Formula & System & Theory & Total spin-up minus spin-down population of the C atoms [electrons] & Total spin-up minus spin-down population of the Si atoms [electrons] & Total spin-up minus spin-down population of the Ta atoms [electrons] \\
\hline
4H-silicon carbide & Si-site Ta, 4H polytype, charge -1, spin 1, on the quasi-cubic site of Si, about C3v symmetry & PBEsol on HSE06 geometries & 0.53 & 0.64 & 0.83 \\